First-principles data

* bare Co(0001), MoCl5 adsorbed on a full inhibitor layer of aniline (bound by aniline → C6H6N* + ½ H2; 2.0 per nm²), less one molecule per cell,, 1.47 nm² cell: r²SCAN+rVV10 shortest distance from the molecule's Cl to the surface's Co 2.32 Å, shortest distance from the molecule's Mo to the surface's Co 2.62 Å, height of the precursor's Mo above the undisturbed layer's top heavy atom 0.0 Å, net Bader charge of the adsorbed molecule -1.60 e